We ran r2SCAN + spin-orbit coupling on holes in CuBSeS [I212121] and found that its Seebeck coefficient at 600 K (doping 1e+18 per cm³) is 705 μV/K, its Seebeck coefficient at 600 K (doping 1e+19 per cm³) is 508 μV/K, its Seebeck coefficient at 600 K (doping 1e+20 per cm³) is 320 μV/K and its Seebeck coefficient at 600 K (doping 1e+21 per cm³) is 160 μV/K.
When CaGaB3O7 [Cmme] (at 600 K) is calculated with DFT (r2SCAN), the lattice thermal conductivity within one 100 nm grain (a) is 4.1 W/(m K), the lattice thermal conductivity within one 100 nm grain (b) is 5.1 W/(m K) and the lattice thermal conductivity within one 100 nm grain (c) is 3.1 W/(m K).